First-principles data

InGaZnO₄ (amorphous, low density, 5.53 g/cm³), O atom (bonded to 1 In and 2 Ga; 2.93 Å from the defect) at an O vacancy (charge +2; the missing O was bonded to 3 In; nearest metals In at 2.3 Å, In at 2.4 Å, In at 3.0 Å, Ga at 3.5 Å and In at 3.6 Å) by HSE06 on r²SCAN geometries (remark: such values missed their lab check; a learned potential made the glass; includes a lasting rearrangement of the glass) → quadrupole coupling C_Q of ¹⁷O 4.89 MHz